Simulation summary

formula & space group & case & functional & remark & result \\
\hline
monoclinic Ga4TeSeS2 & Pm & - & DFT-LDA & doubtful: it includes the strain energy of another functional's geometry & energy of mixing from Ga2SeS and Ga2TeS in the Pmn21 structure 6.631 meV/atom \\
WTaO$_{4}$ (100) surface & P$\bar{4}$2$_{1}$m & 5.0 Å thick & DFT (r2SCAN) & - & density of states within about 0.2 eV of the Fermi level 0.389 states/eV per atom \\